| Compound | Symmetry | Functional | Lattice constant a [Å] | Lattice constant c [Å] |
|---|---|---|---|---|
| SrPt2Zn3 intermetallic | P6/mmm | r2SCAN | 5.576 | 4.086 |